Computed values

[HSE06 on r2SCAN geometries] amorphous InGaZnO4 quenched at 3 K/ps, Zn atom (bonded to 4 O; 3.66 Å from the defect) at an O vacancy holding one H (charge +1; as H on metal; the missing O was bonded to 1 Ga and 3 Zn; nearest metals Ga at 1.8 Å, Zn at 1.9 Å, Zn at 2.9 Å, Zn at 3.1 Å and Ga at 3.3 Å) (remark: such values missed their lab check; a learned potential made the glass; includes a lasting rearrangement of the glass): quadrupole coupling C_Q of ⁶⁷Zn = 11.1 MHz
[PBEsol ΔSCF on r2SCAN geometries] sinoite (disilicon dinitride oxide), pair made of a B dopant on a Si site and a F dopant on an O site, charge 0, atom: B with 3 N at 1.48 to 1.49 Å, part of the defect (remark: such values missed their lab check, which had only other elements): core-level B 1s binding-energy shift (relative to B on Si's site at charge -1) = 0.23 eV
[r2SCAN meta-GGA] amorphous In-Ga oxide (In:Ga = 1:1), O atom (bonded to 2 In and 1 Ga; 3.26 Å from the defect) at an O vacancy holding one H (charge +1; as H on metal; the missing O was bonded to 2 In and 1 Ga; nearest metals Ga at 1.7 Å, In at 2.1 Å, In at 2.8 Å, Ga at 3.1 Å and Ga at 3.2 Å) (remark: such values missed their lab check; a learned potential made the glass): quadrupole coupling C_Q of ¹⁷O = 5.13 MHz, field-gradient asymmetry η = 0.41
[DFT (PBEsol)] Cl substitution for Co at the Σ11 (113)[1-10] symmetric tilt GB in fluorite CoSi2, one solute atom per 0.94 nm² (remark: not checked against measurements; the solute relaxes over 1 Å off that site): segregation energy from a substitutional site in bulk CoSi2 (negative if bound) (most stable site) = -0.82 eV